DFT results

Task: estimate the HSE06 on r²SCAN+rVV10 geometries result for antipolar o-HfO2 (Pbca) with 3.12% of cation sites occupied by Mg and 6.25% by Nb (fully relaxed, single Hf29Nb2MgO64 SQS) (remark: not checked against measurements).
Answer: shift of the highest occupied level from its position in the polar Pca2_1 phase, using anion alignment -0.07 eV and conduction-band offset relative to the polar Pca21 phase (anion-aligned) -0.02 eV

Task: estimate the r²SCAN with a full core hole result for an O atom (neighbours Ga at 1.86 Å (which has 4 O), Zn at 1.88 Å (4 O), In at 2.10 Å (6 O)) in amorphous indium gallium zinc oxide with an atomic ratio of In:Ga:Zn = 2:3:1 (quenched sample no. 8, free of defects, convolved with a 1 eV broadening function, energies calibrated on the observed peak of ZnO) (remark: not checked against measurements; a learned potential made the glass).
Answer: σ_peak (O K-edge absorption, 1st of 2 peaks) 1.10 Mb and peak absorption cross section at the oxygen K edge (2nd peak out of 2) 0.70 Mb

Task: estimate the GGA-PBEsol result for the band of the O-H stretch of weakly hydrogen-bonded OH bonded to Si (one mode per cell) at the reacting site after the step O-SiMe3* + SiH2Cl2 → O-SiH2Cl* + SiMe3Cl (earlier: SiMe3(NMe2) binds at O-H and loses NMe2 as HNMe2) on α-cristobalite SiO2(101) with 4.9 single silanols per nm² (1.6 nm² cell) (remark: not checked against measurements; the product may have lower forms; rough, from few k-points).
Answer: in-plane infrared intensity I_x + I_y per cell 380 km/mol

Q: What does HSE give for a nearest-neighbor Ti_Hf–Zr_Hf pair in monoclinic hafnium dioxide in No. 14 (charge -2, spin 1, about C1 symmetry, nucleus: O with 3 Hf at 2.10 to 2.19 Å and 1 Ti at 2.25 Å, 2.25 Å from the atom with the most spin)?
A: The ¹⁷O HFC principal value A_ii (lowest in magnitude) is 0.18 MHz, the intermediate-magnitude principal value of the ¹⁷O hyperfine tensor is 2.28 MHz, the ¹⁷O A-tensor eigenvalue of largest magnitude is 3.38 MHz and the core correction A_1c to the ¹⁷O Fermi-contact hyperfine coupling is 0.45 MHz.

Q: What does r²SCAN molecular dynamics give for the recoil ejection of Cu from the surface of clean Cu(111) surface after addition of 18.2 H/nm² (single MD trajectory, 5.688 eV outward normal recoil of Cu (9 Cu-Cu, 3 Cu-H surface bonds, depth 0.85 Å below the top atom), cell area 0.66 nm², 0 K)?
A: The perpendicular kinetic energy E_⊥ of Cu at 126.15 fs is 0.58 eV and the perpendicular kinetic energy E_⊥ of Cu at 167.95 fs is 0.36 eV.

Q: What does r²SCAN give for an O atom (bonded to 1 Ga and 3 Zn; 3.96 Å from the defect) at an O vacancy holding one H (charge -1; as H on metal; the missing O was bonded to 1 Ga and 3 Zn; nearest metals Zn at 1.6 Å, Zn at 1.8 Å, Ga at 1.9 Å, Zn at 2.0 Å and In at 3.4 Å) in amorphous InGaZnO4 (remark: such values missed their lab check; a learned potential made the glass; metals trap two of the electrons, and in HSE06 such forms are almost never as stable as charge +1)?
A: The C_Q(¹⁷O) is -2.74 MHz and the asymmetry parameter η of the electric field gradient tensor is 0.68.

Q: What does ωB97M-V/SMD//B3LYP-D4 give for the aqueous cleavage of the Si-Ge bond of SiF3-Ge(GeH3)3 (a cluster model of SiGe) by HF (3 further explicit waters, etchant at 1 mol/L, associative path) (remark: this method missed its lab check; B3LYP-D4 and ωB97M-V disagree, so the saddle may be misplaced; a lower path may exist; ωB97M-V's barriers for Ge and SiGe are far above those from measured etch rates)?
A: The contribution of the gas-phase electronic energy to Δ‡G at T = 25 °C is 44.2 kJ/mol, the continuum solvation contribution to ΔG‡ at 25 °C is -26.2 kJ/mol, the contribution of the zero-point energy change to the free energy of activation at 25 °C is 4.0 kJ/mol, the thermal enthalpy term ΔH‡_therm of the Gibbs energy of activation at 25 °C is 1.5 kJ/mol and the entropic contribution (−TΔS‡) to the Gibbs free energy of activation at 25 °C is 49.4 kJ/mol.

Q: What does harmonic transition-state theory on r²SCAN+rVV10//rev-vdW-DF2 give for the reaction Al(CH3CH(CH2)CH3)3Cl* + Cu* → Al(CH3CH(CH2)CH3)2Cl* + Cu(CH3CH(CH2)CH3)* on Al/Cu-terminated θ-CuAl2(101) (remark: the same calculation in rev-vdW-DF2 missed its lab check on barriers; only an estimate, as no saddle converged)?
A: The lg(k_f/s⁻¹) at 200 °C, site-normalised, unit coverages is 7.4, the lg(k_f/s⁻¹) at 300 °C, site-normalised, unit coverages is 8.4 and the lg(k_f/s⁻¹) at 400 °C, site-normalised, unit coverages is 9.2.

Task: estimate the r²SCAN+rVV10 result for the etch step (*N)3SiF + HCl(g) → (*N)2SiClF + *NH (HCl breaking the Si-N back bond) on amorphous Si3N4 with 4.3 NH2 and 4.3 NH per nm² (at the Si that starts bonded to F at 1.61, N at 1.74, N at 1.74 and N at 1.75 Å, whose 1.74 Å bond breaks, 1.16 nm² cell) (remark: this method missed its lab check on barriers; a higher saddle may lie on the way; a proton is already shared or passed in the adsorbed state; its edge-sharing tetrahedra may be unusually reactive; one patch of a glass that a learned potential made; one site of one small amorphous model; the saddle covers only a later part of the step; the surface is metastable, as it has a lower form).
Answer: activation barrier relative to the adsorbed reactants 2.29 eV

Q: What does RPBE give for In5 cluster on Pt(111) (adsorption only, no surface reaction) (remark: the same calculation in r2SCAN+rVV10 missed its lab check; a larger cell may hold a lower, longer shape; the heaped form may be barely stable, or a saddle)?
A: The energy difference between heaped or upright and flat-lying structures (former minus latter) is 1.07 eV.

Task: estimate the r²SCAN+rVV10 result for a shorted FeCAP made of (001)-oriented Pca21 Hf0.5Zr0.5O2 and Mo(110) electrodes (8 cation planes thick, ordered alloy, bcc Mo strained to fit the film, single domain, polarization counted from cubic fluorite, with Ge in place of all the outermost cations at its top interface, polarized toward the top interface, at the interface that the polarization points toward) (remark: not checked against measurements; an interface reacted).
Answer: film–electrode spacing, measured from the outermost cations to the first electrode plane 2.40 Å, vertical buckling in the electrode's terminating layer at the interface 0.31 Å, Bader charge per unit area of the electrode half nearer the interface 5.29 e/nm², average net Bader charge of the outermost O in the film -1.14 e and largest outward offset of the film's O from its terminal cation layer 1.16 Å

Q: What does HSE06 at r²SCAN's lattice give for a nearest-neighbor Fe_Ga–Si_Ga pair in wurtzite gallium(III) nitride in No. 186 (charge 0, C1 symmetry, local vibrational mode: the 3rd highest of 8, mainly a stretch of N-Si) (remark: may lie within the host's longitudinal optical band)?
A: The harmonic frequency is 772 cm^-1.